DFT results

3R-moly disulfide, atomically thin sheet, 2 monolayers; PBE+D3(BJ) (remark: doubtful); CBM depth below vacuum: 4.1 eV [measured: MoS2 (P63/mmc): electron affinity = 4 eV]
zinc-blende InSb (F-43m), (110) surface, 14.1 Å film; HSEsol; CBM depth below vacuum: 4.1 eV [measured: electron affinity = 4.59 eV (single crystal, (110) face, photoelectric threshold minus gap)]
orthorhombic tridymite (silicon(IV) oxide) (C222$_{1}$, No. 20), (110) surface, 4.4 Å slab; HSE06@PBE; CBM depth below vacuum: 2.5 eV [measured: SiO2 (amorphous): electron affinity = 0.9 eV (300 K, approximate)]
KNa$_{2}$Cl$_{3}$(010) surface (Immm, No. 71), 14.8 Å slab; HSE06 hybrid DFT; CBM depth below vacuum: 1.2 eV
MoSSe (Cm, No. 8), atomically thin sheet, number of layers: 1; DFT-LDA; CBM depth below vacuum: 4.3 eV
AlAs, (10-10) film, about 14 Å thick, with Sb for the outermost As; HSE06@PBE; CBM depth below vacuum: 3.5 eV
CdHg$_{2}$S$_{3}$(11$\bar{2}$0) surface (P3m1, No. 156), 8.5 Å slab; DFT-LDA; CBM depth below vacuum: 5.1 eV
Sn$_{3}$C$_{2}$Ge(11$\bar{2}$0) surface (P3m1, No. 156), 7.6 Å slab; DFT (PBE); CBM depth below vacuum: 4.1 eV
LiNbO3-type lithium metatantalate(11$\bar{2}$0) surface, 7.8 Å slab; HSE06@PBE; CBM depth below vacuum: 3.3 eV
CdZn$_{2}$Te$_{3}$(100) surface (I$\bar{4}$m2, No. 119), 8.8 Å slab; DFT (PBE); CBM depth below vacuum: 3.4 eV
WSSe (P$\bar{3}$m1, No. 164), atomically thin sheet, 2 monolayers; HSE06@PBE; CBM depth below vacuum: 3.1 eV
hexagonal zinc monoselenide(11$\bar{2}$0) surface, 4.0 Å slab; DFT (PBEsol); CBM depth below vacuum: 3.3 eV [measured: ZnSe (cubic, F-43m): electron affinity = 4.09 eV]
Al$_{2}$S$_{3}$ (dialuminum trisulfide) (R$\bar{3}$c, No. 167), (10$\bar{1}$1) surface, 5.0 Å slab; PBE+D3; CBM depth below vacuum: 4.1 eV
Ba$_{2}$LaNbO$_{6}$(010) surface (C2/m, No. 12), 12.3 Å slab; DFT (PBE); CBM depth below vacuum: 2.5 eV
cubic rubidium hexaiodoplatinate(IV), (111) surface, 19.3 Å slab; DFT (PBEsol); CBM depth below vacuum: 5.0 eV
HfSnO$_{4}$(010) surface (P2$_{1}$/m, No. 11), 6.9 Å slab; DFT (PBEsol); CBM depth below vacuum: 4.1 eV